Computed values

r²SCAN on HSE06 geometries gives a Be–C defect pair (Be_Al–C_N) in 2H-AlN (charge +1, spin 1/2, about Cs symmetry, nucleus: N with 1 C at 1.53 Å, 1 Be at 1.68 Å and 2 Al at 2.02 Å, 1.53 Å from the atom with the most spin) (remark: this charge is never the stable one) a ¹⁴N NQCC of 4.33 MHz and a ∫(ρ↑ − ρ↓) dV over the atom's Voronoi cell of 0.116 electrons.

r²SCAN on HSE06 geometries predicts that a Mn-on-B substitution (Mn_B) in c-BN (charge +2, spin 1, about Td symmetry, nucleus: N with 3 B at 1.58 Å and 1 Mn at 1.73 Å, 1.73 Å from the atom with the most spin, mean of 4 alike) has a ¹⁴N NQCC of 0.95 MHz and a ∫(ρ↑ − ρ↓) dV over the atom's Voronoi cell of -0.022 electrons.

r²SCAN on HSE06 geometries predicts that an Al–Al defect pair (Al_Si–Al_Si) in β-Si3N4 (charge -1, spin 1/2, about Cs symmetry, nucleus: N with 3 Si at 1.74 to 1.75 Å, 2.84 Å from the atom with the most spin, mean of 2 alike) has a ¹⁴N NQCC of -1.50 MHz and a ∫(ρ↑ − ρ↓) dV over the atom's Voronoi cell of 0.088 electrons.

hybrid DFT (HSE06) gives a Hf–N defect pair (Hf_Y–N_O) in cubic Y2O3 (#206) (charge -1, spin 1/2, on the Y site with 6 O at a mean 2.28 Å, about C1 symmetry, nucleus: N with 1 Hf at 2.03 Å and 3 Y at 2.31 to 2.34 Å, part of the defect, 5.4 Å from the atom with the most spin) (remark: the sign means little, as η is near 1) a ¹⁴N NQCC of -0.92 MHz and a ηQ of 0.98.

r²SCAN on HSE06 geometries gives an As–Li defect pair (As_N–Li_Ga) in wurtzite GaN (#186) (charge -1, spin 1/2, about C3v symmetry, nucleus: N with 4 Ga at 1.94 to 1.96 Å, 3.46 Å from the atom with the most spin, mean of 3 alike) a ¹⁴N NQCC of 0.30 MHz and a ∫(ρ↑ − ρ↓) dV over the atom's Voronoi cell of 0.035 electrons.